First-principles data

When Ni₃Pd₃In₂Sn₄ (Imm2) is calculated with optB88-vdW (remark: doubtful: it includes the strain energy of another functional's geometry), the energy of mixing from Ni3InSn2 and Pd3InSn2 in the P6/mmm structure is 22.91 meV/atom.